* orthorhombic Hf2V2CN3 (Cmmm, no. 65): optPBE-vdW energy of formation -1.31 eV per atom
* In2GaAs2Sb (P3m1), +1.6% uniaxial strain along [0001]: PET-MAD-S 1.6 (machine-learned potential) volume 28.9 Å³ per atom
* Ga2AlBP4 (Amm2), -4.5% uniaxial strain along [010]: r2SCAN meta-GGA (remark: without LO-TO splitting) top optical phonon 655 cm⁻¹
* rhombohedral CaMgTe2 (R-3m, no. 166): PET-OMAD-S (machine-learned potential) lowest optical phonon at the zone centre (negative if imaginary) 83.32 cm⁻¹, mean lattice thermal conductivity at 300 K 4.154 W/(m K), lattice thermal conductivity across the c axis at 300 K 3.931 W/(m K), lattice thermal conductivity along the c axis at 300 K 4.600 W/(m K), mean lattice thermal conductivity at 300 K with a single isotope of each element 4.247 W/(m K)
* orthorhombic Pt2Cu3Ni3 (Fmmm, no. 69): HSEsol (remark: doubtful) volume 12.4 Å³ per atom
* monoclinic Sr2Ta2O7 (C2/m, no. 12): PET-OMAD-S (machine-learned potential) shear modulus (Hill average) 24.49 GPa, Young's modulus (Hill average) 67.21 GPa, Poisson's ratio (Hill average) 0.372, longitudinal speed of sound in a polycrystal 4.649 km/s, transverse speed of sound in a polycrystal 2.098 km/s, elastic Debye temperature 270.7 K
* LaZrCo2Sn2 (P-3m1): HSE06 hybrid DFT density of states within about 0.2 eV of the Fermi level 0.491 states/eV per atom
* monoclinic PbCd3Te4 (Cm, no. 8): HSE06 hybrid DFT lowest optical phonon at the zone centre (negative if imaginary) 18.73 cm⁻¹
* trigonal CrSeTe (P3m1, no. 156): DFT-LDA net moment 0.78 μB per atom
* HfFe5 (P2/m): DFT (PBEsol) (remark: doubtful: it relaxed to a cell whose proportions differ from the given one's by over 8%) density of states within about 0.4 eV of the Fermi level 0.772 states/eV per atom, spin polarisation near the Fermi level -4.53 %, highest zone-centre vibration of the computed cell 298.4 cm⁻¹, largest spin moment on one atom 2.269 μB
* Hf3Pb (Cmcm): r2SCAN meta-GGA lowest optical phonon at the zone centre (negative if imaginary) 58.76 cm⁻¹
* VTiCN (P4/nmm): vdW-DF-C09 density of states within about 0.2 eV of the Fermi level 0.512 states/eV per atom
* orthorhombic ordered Cs0.25K0.75Cl (Cmmm, no. 65): r2SCAN+D4 lowest optical phonon at the zone centre (negative if imaginary) 44.62 cm⁻¹, mean electronic relative permittivity 2.291, long-wavelength refractive index (mean over directions) 1.514
* rhombohedral MgPb3Se3Te (R3m, no. 160), lattice fixed to that of CdPb3Se3Te: r2SCAN meta-GGA (remark: without LO-TO splitting) top optical phonon 271 cm⁻¹
* tetragonal SrAg2GeP (I4mm, no. 107): r2SCAN meta-GGA resistivity times mean free path, ρλ (along c) 26.28 10⁻¹⁶ Ω m²
* W2CoPt (Pmm2): HSE06 hybrid DFT energy of formation 0.14 eV per atom
* orthorhombic MoNbNi (Ima2, no. 46): SevenNet-0 (machine-learned potential) lowest optical phonon at the zone centre (negative if imaginary) 85.94 cm⁻¹
* tetragonal NaLiGa2Te4 (I-4, no. 82): DFT-LDA (remark: doubtful) mean electron mass 0.51 electron masses
* RbTaF6 (Fm-3m): PET-MAD-S 1.6+D3(BJ) (machine-learned potential) bulk modulus 16 GPa
* NiCuSb2 (P-3m1), +2% biaxial strain in the (11-20) plane, other dimensions held: r2SCAN meta-GGA (remark: without LO-TO splitting) top optical phonon 201 cm⁻¹
* monoclinic PbMg5Se6 (C2/m, no. 12): SevenNet-l3i5 (machine-learned potential) volume 22.5 Å³ per atom
* orthorhombic AuSb2 (Pnnm, no. 58), lattice fixed to that of PdSb2: r2SCAN meta-GGA (remark: without LO-TO splitting) top optical phonon 193 cm⁻¹
* monoclinic CdInGaSe2Te2 (C2, no. 5), uniaxial [001] strain of +2.4%, laterally clamped: DFT (PBEsol) (remark: without LO-TO splitting) top optical phonon 233 cm⁻¹
* trigonal InAl2N3 (P3m1, no. 156), at 1.5 gigapascals: DSH computed band gap 2.71 eV